Simulation summary

Formula; System; Theory; Result
the reactant complex of the gas-phase ligand exchange WH3Cl3 + BH3 → WH4Cl2 + BH2Cl; singlet; ωB97X-D3(BJ); "interatomic distance R(W-Cl) for the bond cleaved during the reaction 2.29 Å; Mayer bond order for the tungsten–chlorine bond that undergoes cleavage in the reaction 1.18; interatomic distance R(B-H) for the bond cleaved during the reaction 1.29 Å; Mayer bond order for the boron–hydrogen bond that undergoes cleavage in the reaction 0.60; d(W–H) for the bond formed by the reaction 1.89 Å; W–H Mayer BO (bond made in the reaction) 0.35"
gas-phase TS for protolytic formation of WO₂(PH₂)Cl from WO₂Cl₂ and PH₃ with release of HCl; along the singlet reaction coordinate; ωB97X-D3(BJ); "d(W–Cl) of the breaking bond 2.66 Å; W–Cl Mayer BO (bond being broken) 0.44; d(H–P) of the breaking bond 1.78 Å; H–P Mayer BO (bond being broken) 0.38; length of the developing tungsten–phosphorus bond 2.53 Å; Mayer bond order of the forming W-P bond 0.82"
formation of WO₂Cl and SiCl₄ from WO₂Cl₂ and SiCl₃ via gas-phase abstraction; -; ωB97X-D3(BJ); "W–Cl bond distance (reacting bond, first reactant) 2.25 Å; Mayer bond index for the W-Cl bond that reacts in the first reactant 1.09; q(W) (Hirshfeld, reactant 1) 0.78 e"
metathesis reaction W(CH₃)₃Cl₃ + Al(CH₃)₃ → W(CH₃)₄Cl₂ + Al(CH₃)₂Cl in the gas phase; -; ωB97X-D3(BJ); "W–Cl bond distance (reacting bond, first reactant) 2.32 Å; Mayer bond index for the W-Cl bond that reacts in the first reactant 1.08; q(W) (Hirshfeld, reactant 1) 0.60 e; R_Al–C (reacting bond in reactant 2) 1.96 Å; second-reactant Mayer bond order for the Al–C bond that undergoes reaction 1.05; charge on the aluminum centre in the second reactant by Hirshfeld partitioning 0.59 e"
pre-reaction complex of the gas-phase ligand exchange WH(O)Cl₃ + AlH₃ → WH₂(O)Cl₂ + AlH₂Cl; 2S+1 = 1; ωB97X-D3(BJ); "interatomic distance R(W-Cl) for the bond cleaved during the reaction 2.29 Å; Mayer bond order for the tungsten–chlorine bond that undergoes cleavage in the reaction 1.11; interatomic distance R(Al-H) for the bond cleaved during the reaction 1.86 Å; Mayer bond order for the aluminum–hydrogen bond that undergoes cleavage in the reaction 0.27; d(W–H) for the bond formed by the reaction 1.77 Å; W–H Mayer BO (bond made in the reaction) 0.64"
protonolysis reaction WO₂(OH)Cl(g) + H₂O(g) → WO₂(OH)₂(g) + HCl(g); -; ωB97X-D3(BJ); "W–Cl bond distance (reacting bond, first reactant) 2.27 Å; Mayer bond index for the W-Cl bond that reacts in the first reactant 1.06; q(W) (Hirshfeld, reactant 1) 0.85 e; R_H–O (reacting bond in reactant 2) 0.96 Å; second-reactant Mayer bond order for the H–O bond that undergoes reaction 1.00"